HISS run on nitrogen incorporated in place of oxygen in an amorphous InGaZnO₄ network quenched at 270 kelvin per picosecond, on a fourfold-coordinated O site with Ga (1.90, 2.04 Å) and In (2.12, 2.30 Å) neighbors in the defect-free host (remark: a learned potential made the glass; not checked against measurements, and a related check on crystals missed; one site in one model) finished: reaction energy of filling the O vacancy (negative if favourable) (from ½N2, charge 0 when empty and -1 when filled, Fermi level at the conduction band minimum) = -0.53 eV, reaction energy of filling the O vacancy (negative if favourable) (from ½N2, charge +2 when empty and -1 when filled, Fermi level at the conduction band minimum) = 0.33 eV